| compound | symmetry | system | theory | remark | E_surf [J m-2] |
|---|---|---|---|---|---|
| Ti2MoCu | Fm-3m | (110) surface, 6.5 Å film | HSE06 | doubtful: it includes the strain energy of another functional's geometry | 2.23 |
| Nb2Co3Ag(010) slab | Ama2 | t_film = 4.1 Å | r²SCAN | - | 1.81 |
| ScCuOS(100) slab | P4/nmm | t_film = 14.4 Å | OFR2 | doubtful: it includes the strain energy of another functional's geometry | 0.76 |
| NaF3 | R-3m | (11-20) surface, 7.4 Å film | TPSS | doubtful: it includes the strain energy of another functional's geometry | 0.20 |
| L12 Pt3Sn | Pm-3m | (111) surface, 4.6 Å film | HSE06 | doubtful: it includes the strain energy of another functional's geometry | 1.49 |
| CaIn2(11-20) slab | P63/mmc | t_film = 4.9 Å | r²SCAN | - | 0.84 |
| Nb4AuSiC2(11-20) slab | P-6m2 | t_film = 4.8 Å | r²SCAN | - | 2.30 |
| CsTl4I5(001) slab | Immm | t_film = 12.5 Å | PET-OMat-S (machine-learned potential) | - | 0.10 |
| RuPt2 | I4/mmm | (001) surface, 17.5 Å film | PBEsol | - | 1.96 |
| CaScPt2Ga2(11-20) slab | P-3m1 | t_film = 8.7 Å | PBEsol | - | 1.46 |
| AuGaSe2(101) slab | P42/m | t_film = 17.6 Å | PBEsol | - | 0.27 |
| Ag13In2(100) slab | P-1 | t_film = 9.9 Å | r²SCAN | - | 1.02 |
| Mg4Rh2SnGe(11-20) slab | P-6m2 | t_film = 8.8 Å | r²SCAN | - | 1.08 |
| Mg2ScPd2(11-20) slab | P-3m1 | t_film = 9.0 Å | r2SCAN+SOC | doubtful: it includes the strain energy of another functional's geometry | 1.13 |
| MnFe2Ni(100) slab | I4/mmm | t_film = 6.9 Å | PET-OMat-S (machine-learned potential) | - | 2.57 |
| YSc2Ni3 | P4/mmm | (110) surface, 6.8 Å film | PBEsol | - | 1.38 |